Simulation summary

1. AuPO4 (space group C2/c): r2SCAN highest principal lattice thermal conductivity (LTC) at room temperature from an r2SCAN phonon BTE calculation 17.44 W/mK, increase in κL from natural abundance to isotopically pure at room temperature in r2SCAN 0.04 %
2. ilmenite-type MgGeO₃, temperature: 300: r2SCAN highest principal lattice thermal conductivity (LTC) at room temperature from an r2SCAN phonon BTE calculation 18.12 W/mK, directionally averaged lattice thermal conductivity κl at room temperature for a monoisotopic composition (Peierls–Boltzmann equation, r2SCAN) 17.44 W/mK, 4-phonon to total scattering rate ratio for heat-carrying modes (phonon BTE, r2SCAN, 300 K) 2.8 %, phonon mean-free-path at a normalised accumulated thermal conductivity of 0.5 at room temperature (Peierls–Boltzmann equation, r²SCAN) 66.3 nm, lattice contribution to the thermal conductivity along a at room temperature (Boltzmann transport, r2SCAN functional) 18.12 W/mK, BTE-calculated b-direction phonon thermal conductivity κph at room temperature in r2SCAN 18.12 W/mK
3. Ca₂GeO₄ (space group Pnma): r2SCAN highest principal lattice thermal conductivity (LTC) at room temperature from an r2SCAN phonon BTE calculation 8.06 W/mK
4. CuNbO₃ (space group C2/m): r2SCAN highest principal lattice thermal conductivity (LTC) at room temperature from an r2SCAN phonon BTE calculation 2.62 W/mK
5. Ba₃ZnTa₂O₉ (space group P-3m1): r2SCAN highest principal lattice thermal conductivity (LTC) at room temperature from an r2SCAN phonon BTE calculation 5.03 W/mK
6. Sn₂Te₅ (space group C2/m), temperature: 300: r2SCAN (remark: without scattering by electrons) highest principal lattice thermal conductivity (LTC) at room temperature from an r2SCAN phonon BTE calculation 1.11 W/mK, directionally averaged lattice thermal conductivity κl at room temperature for a monoisotopic composition (Peierls–Boltzmann equation, r2SCAN) 0.82 W/mK, lattice contribution to the thermal conductivity along a at room temperature (Boltzmann transport, r2SCAN functional) 0.68 W/mK, BTE-calculated b-direction phonon thermal conductivity κph at room temperature in r2SCAN 1.11 W/mK, r2SCAN BTE lattice thermal conductivity along c at room temperature 0.62 W/mK
7. Cs₂Zn₃SnP₄ (space group Cm): r²SCAN+rVV10 highest principal lattice thermal conductivity (LTC) at room temperature from an r2SCAN phonon BTE calculation 2.81 W/mK
8. zinc-blende BeSe: r2SCAN highest principal lattice thermal conductivity (LTC) at room temperature from an r2SCAN phonon BTE calculation 99.84 W/mK, increase in κL from natural abundance to isotopically pure at room temperature in r2SCAN 138.74 %